a-InGaZnO4 model prepared by cooling at 3 K/ps, O atom (neighbours Ga at 1.84 Å (which has 4 O), Zn at 1.99 Å (4 O), Zn at 2.05 Å (4 O), Zn at 2.10 Å (4 O)), defect-free, melt-quenched sample 3, broadened by 1 eV, energy scale aligned to the experimental peak of ZnO | LAK with a full core hole on r2SCAN geometries (remark: not checked against measurements; a learned potential made the glass) | X-ray absorption cross-section σ at O K-edge peak 1 of 3 1.22 Mb | σ_abs at O K-edge peak 2 of 3 0.95 Mb | peak absorption cross section σ_peak at the oxygen K edge (3rd peak out of 3) 0.47 Mb